compound	symmetry	case	functional	remark	energy of formation [eV]
Ta6Nb2CN3	P2/m	neutral missing Ta atom (site 3 of 3), 24-atom cell, chemical potentials of the pure elements	HSE06 hybrid DFT	doubtful: it includes the strain energy of another functional's geometry	2.86
Sc2ZrS3	P6_3/mmc	neutral S self-interstitial, 36-atom cell, chemical potentials of the pure elements	HSE06 hybrid DFT	doubtful: it includes the strain energy of another functional's geometry	1.52
ordered Ga0.25Al0.75P0.5As0.5	P-4m2	neutral Al-on-As antisite defect, 32-atom cell, chemical potentials of the pure elements	PBEsol+D3(BJ)	doubtful: it includes the strain energy of another functional's geometry	3.71
Sr2MgCu3As4	P-4m2	neutral missing Cu atom (5-fold site), 40-atom cell, chemical potentials of the pure elements	GGA-PBEsol	-	0.42
Sc2Rh5P2	P4/mmm	neutral Rh interstitial, 36-atom cell, from the pure elements	rVV10	doubtful: it includes the strain energy of another functional's geometry	3.42
Ti2FeRh2CuAl2	P-4m2	neutral Fe-on-Cu antisite, 32-atom cell, from the pure elements	r2SCAN meta-GGA	-	-0.14
Mg3CdZn4O8	P3m1	neutral Zn vacancy (site 1 of 4), 48-atom cell, from the pure elements	GGA-PBEsol	-	5.51
Ga3Al5N7P	P3m1	neutral Al-on-Ga antisite defect (site 1 of 3), 48-atom cell, chemical potentials of the pure elements	r2SCAN+D3(BJ)	-	-1.90
PbCdSeTe	R3m	neutral Te-on-Pb antisite defect, 28-atom cell, chemical potentials of the pure elements	HSE06 hybrid DFT	doubtful: it includes the strain energy of another functional's geometry	3.37
ordered Sn0.5Ge0.5Se	P3m1	neutral Ge-on-Sn antisite defect (site 2 of 3), 36-atom cell, chemical potentials of the pure elements	HSE06 hybrid DFT	doubtful: it includes the strain energy of another functional's geometry	0.41
ordered Ge0.5Si3Sn0.5C3	Cm	neutral Li at an interstitial site, 42-atom cell, chemical potentials of the pure elements	r2SCAN meta-GGA	-	1.42
Ru2GaP	P4/mmm	neutral missing Ru atom, 32-atom cell, chemical potentials of the pure elements	DFT-LDA	doubtful: it includes the strain energy of another functional's geometry	1.66
TiV2Si6	C222	neutral missing vanadium atom, 36-atom cell, chemical potentials of the pure elements	HSE06 hybrid DFT	doubtful: it includes the strain energy of another functional's geometry	4.08
VSbO5	C2/c	neutral missing vanadium atom, 28-atom cell, chemical potentials of the pure elements	r2SCAN meta-GGA	-	13.70
In3Ga3As4Sb2	Pm	neutral Ga vacancy (site 3 of 3), 24-atom cell, from the pure elements	HSE06 hybrid DFT	doubtful: it includes the strain energy of another functional's geometry	2.37
Ca3Pd2	P4/mbm	neutral Ca vacancy (6-fold site), 30-atom cell, Ca-rich	MACE-MPA-0 (machine-learned potential)	-	2.25
HfMoN2	P-6m2	neutral N-on-Hf antisite, 32-atom cell, from the pure elements	MACE-MPA-0 (machine-learned potential)	-	8.09
ordered In0.25Ga0.75S	R3m	neutral Ga self-interstitial, 32-atom cell, chemical potentials of the pure elements	vdW-DF3-opt2	doubtful: it includes the strain energy of another functional's geometry	1.59
Hf2Te3	R-3	neutral missing Hf atom (8-fold site), 30-atom cell, Te-rich growth conditions	r2SCAN meta-GGA	-	-2.23
hexagonal perovskite Ba3CaRu2O9	-	neutral Ni at an interstitial site, 30-atom cell, chemical potentials of the pure elements	r2SCAN+rVV10	not the ground state	1.43
ScSi2NbO8	I-4	neutral Nb vacancy, 48-atom cell, from the pure elements	GGA-PBEsol	-	16.75
LiBa3Ta2O9	P-3m1	neutral B at an interstitial site, 30-atom cell, chemical potentials of the pure elements	HSE06 hybrid DFT	doubtful: it includes the strain energy of another functional's geometry	-5.67
Sc4InAlN6	Pmm2	neutral missing N atom (site 2 of 6), 48-atom cell, chemical potentials of the pure elements	r2SCAN meta-GGA	-	4.34
V10Ge7	P-31m	neutral vanadium-on-Ge antisite defect (6-fold site), 34-atom cell, V-rich growth conditions	PET-OMat-S (machine-learned potential)	-	0.46
Sc5As3	P6_3/mcm	neutral As self-interstitial, 32-atom cell, As-rich growth conditions	MS1	doubtful: it includes the strain energy of another functional's geometry	-1.14
zirconium(IV) selenide (ZrSe2)	P6_3/mmc	neutral missing Zr atom (site 2 of 2), 36-atom cell, Se-rich growth conditions	rVV10	-	0.86
In4N2PAs	P3m1	neutral missing N atom (site 2 of 2), 32-atom cell, chemical potentials of the pure elements	GGA-PBEsol	-	0.51
Cd8Se7Te	Pm	neutral Se-on-Cd antisite (site 5 of 6), 32-atom cell, from the pure elements	HSE06 hybrid DFT	-	3.20
Ba3CaAu	Pm-3m	neutral Ba interstitial, 35-atom cell, from the pure elements	HSE06 hybrid DFT	doubtful: it includes the strain energy of another functional's geometry	-0.10
Mg2Nb2O7	P-1	neutral missing O atom (site 5 of 7), 44-atom cell, chemical potentials of the pure elements	r2SCAN meta-GGA	-	5.91
ordered AlP0.2As0.4Sb0.4	R3m	neutral Sb-on-As antisite defect (site 1 of 2), 70-atom cell, chemical potentials of the pure elements	r2SCAN meta-GGA	-	0.72
Ti3WSi8	C222	neutral missing Si atom (next to 9 Si, 4 Ti and 1 W), 24-atom cell, chemical potentials of the pure elements	GGA-PBEsol	-	2.36